First-principles data

Q: What does r2SCAN-L give for Y2TiN3 (space group Cmmm)?
A: The density of states within about 0.4 eV of the Fermi level is 0.300 states/eV per atom.

Task: estimate the BEEF-vdW result for orthorhombic lanthanum nickel antimonide (La2NiSb) (space group Pnma).
Answer: density of states within about 0.4 eV of the Fermi level 0.900 states/eV per atom

Task: estimate the vdW-DF-cx result for cubic niobium gallium telluride (Nb4GaTe8) (space group F-43m).
Answer: density of states within about 0.4 eV of the Fermi level 0.631 states/eV per atom

Task: estimate the r2SCAN+rVV10 result for trigonal TaSn3S2Se6 (space group P3m1).
Answer: density of states within about 0.4 eV of the Fermi level 0.210 states/eV per atom

Task: estimate the BEEF-vdW result for monoclinic tin cadmium telluride (Sn2CdTe3) (space group C2/c) (in the unit cell of Sn2GeTe3).
Answer: density of states within about 0.4 eV of the Fermi level 0.186 states/eV per atom

Task: estimate the r2SCAN+rVV10 result for FeNi9Cu2 (space group P4/mmm).
Answer: density of states within about 0.4 eV of the Fermi level 0.894 states/eV per atom, spin polarisation near the Fermi level -64.74 % and largest spin moment on one atom 3.124 μB

Task: estimate the BEEF-vdW result for TiNbS4 (space group C2/m).
Answer: density of states within about 0.4 eV of the Fermi level 0.371 states/eV per atom

Task: estimate the r2SCAN+D3(BJ) result for hexagonal bismuth telluride (BiTe) (space group P63/mmc).
Answer: density of states within about 0.4 eV of the Fermi level 0.610 states/eV per atom

Q: What does r²SCAN give for tetragonal ZrNbMn2 intermetallic (space group I41/amd) (AFM, alternating (110) planes)?
A: The density of states within about 0.4 eV of the Fermi level is 0.814 states/eV per atom and the largest spin moment on one atom is 0.000 μB.

Q: What does WC give for trigonal tantalum tungsten titanium carbide (Ta3WTi2C6) (space group P-3m1)?
A: The density of states within about 0.4 eV of the Fermi level is 0.332 states/eV per atom.

Task: estimate the rev-vdW-DF2 result for trigonal platinum tin niobium sulfide (PtSn2Nb2S10) (space group P-3m1) (external pressure of 6 GPa).
Answer: density of states within about 0.4 eV of the Fermi level 0.287 states/eV per atom

Q: What does HSE give for rhombohedral calcium cobalt nickel oxide (CaCoNi3O8) (space group R-3m)?
A: The density of states within about 0.4 eV of the Fermi level is 0.200 states/eV per atom, the spin polarisation near the Fermi level is 100 % and the largest spin moment on one atom is 0.450 μB.

Task: estimate the r2SCAN-L result for LaY2O4 (space group Cmcm) (remark: doubtful: the average over energy may be far from the value at the Fermi level itself, and can even change the other way).
Answer: density of states within about 0.4 eV of the Fermi level 0.236 states/eV per atom

Task: estimate the r2SCAN-L result for NbRu4Al3 (space group I41/amd).
Answer: density of states within about 0.4 eV of the Fermi level 0.561 states/eV per atom

Q: What does DFT-LDA give for monoclinic Sc4AsTeSeS (space group P2/m)?
A: The density of states within about 0.4 eV of the Fermi level is 0.448 states/eV per atom.

Q: What does MS1 give for 9R-BaRuO3 (space group R-3m) (-1% biaxial strain in the (0001) plane)?
A: The density of states within about 0.4 eV of the Fermi level is 0.574 states/eV per atom.

Task: estimate the r²SCAN result for Hf3O5 (space group C2/c) (on the lattice of Ti3O5) (remark: doubtful: the average over energy may be far from the value at the Fermi level itself, and can even change the other way).
Answer: density of states within about 0.4 eV of the Fermi level 0.249 states/eV per atom

Task: estimate the HSE result for trigonal scandium uranium cobalt germanide (Sc3UCo6Ge2) (space group P3m1) ((0001) in-plane biaxial strain of +3%).
Answer: density of states within about 0.4 eV of the Fermi level 0.494 states/eV per atom, energy relative to the unstrained cell 15.92 meV/atom and mean in-plane stress, positive in tension 6.178 GPa

Task: estimate the GGA-PBEsol result for Co7Ni5 (space group Pmm2) (+3% uniaxial strain along [001]).
Answer: density of states within about 0.4 eV of the Fermi level 1.158 states/eV per atom, spin polarisation near the Fermi level -62.58 %, largest spin moment on one atom 1.698 μB, energy relative to the unstrained cell 5.747 meV/atom and uniaxial stress, positive in tension 5.876 GPa

Q: What does DFT-LDA give for trigonal vanadium palladium gold sulfide (V2PdAuS4) (space group P312) ([0001] axis strained uniaxially by +1%)?
A: The density of states within about 0.4 eV of the Fermi level is 0.484 states/eV per atom.

Q: What does HSE give for orthorhombic yttrium manganese carbide (YMnC2) (space group Cmcm) (parallel (FM) spin order)?
A: The density of states within about 0.4 eV of the Fermi level is 0.143 states/eV per atom, the spin polarisation near the Fermi level is -32.97 % and the largest spin moment on one atom is 2.149 μB.

Q: What does AM05 give for hexagonal sodium iron hydride (NaFeH3) (space group P63/mmc) (parallel (FM) spin order)?
A: The density of states within about 0.4 eV of the Fermi level is 0.409 states/eV per atom, the spin polarisation near the Fermi level is -59.43 % and the largest spin moment on one atom is 1.770 μB.

Task: estimate the DFT-LDA result for C14H12N2Te4 (space group P-1) (at 2 GPa).
Answer: density of states within about 0.4 eV of the Fermi level 0.096 states/eV per atom

Task: estimate the PBEsol+SOC result for hexagonal CePd2Zn3 intermetallic (space group P6/mmm).
Answer: density of states within about 0.4 eV of the Fermi level 1.685 states/eV per atom, largest spin moment on one atom 0.586 μB and largest orbital moment on one atom, in size 0.442 μB

Q: What does r²SCAN give for tetragonal Ru2Ir9Co intermetallic (space group P4/mmm) ((100) in-plane biaxial strain of -1%)?
A: The density of states within about 0.4 eV of the Fermi level is 0.887 states/eV per atom and the spin polarisation near the Fermi level is -2.23 %.

Task: estimate the GGA-PBEsol result for orthorhombic La2CoIr3B4C2 (space group C222).
Answer: density of states within about 0.4 eV of the Fermi level 0.545 states/eV per atom

Q: What does r²SCAN give for monoclinic Mo2Se3Te (space group Cm)?
A: The density of states within about 0.4 eV of the Fermi level is 0.246 states/eV per atom.

Q: What does DFT-LDA give for Si2BiO3 (space group Cmcm)?
A: The density of states within about 0.4 eV of the Fermi level is 0.274 states/eV per atom.

Q: What does r2SCAN+D3(BJ) give for orthorhombic vanadium tungsten selenide (VW3Se8) (space group Imm2)?
A: The density of states within about 0.4 eV of the Fermi level is 0.278 states/eV per atom.

Task: estimate the HSE result for monoclinic CoPd4In3 intermetallic (space group P2/m) ((001) in-plane biaxial strain of +1.6%).
Answer: density of states within about 0.4 eV of the Fermi level 0.266 states/eV per atom and largest spin moment on one atom 1.985 μB

Task: estimate the GGA-PBEsol result for rhombohedral palladium telluride (Pd3Te8) (space group R-3) ([0001] axis strained uniaxially by +0.8%).
Answer: density of states within about 0.4 eV of the Fermi level 0.505 states/eV per atom, energy relative to the unstrained cell 0.483 meV/atom and uniaxial stress, positive in tension 0.715 GPa

Task: estimate the HSE12 result for monoclinic FeCo4Ni8 intermetallic (space group C2/m).
Answer: density of states within about 0.4 eV of the Fermi level 0.288 states/eV per atom, spin polarisation near the Fermi level -33.07 % and largest spin moment on one atom 3.390 μB